First-principles data

| Crystal | System | Theory | Remark | Principal ⁷³Ge hyperfine value (smallest in size) [MHz] | Principal ⁷³Ge hyperfine value (middle in size) [MHz] | Principal ⁷³Ge hyperfine value (largest in size) [MHz] |
|---|---|---|---|---|---|---|
| diamond-cubic germanium | interstitial titanium atom, at the measured lattice, charge +2, spin 1, about C3v symmetry, nucleus: Ge with 4 Ge at 2.45 to 2.57 Å and 1 Ti at 2.83 Å, 2.83 Å from the atom with the most spin, mean of 3 alike | HSE06 | the isotropic part lacks core polarization | 0.83 | 2.46 | 2.90 |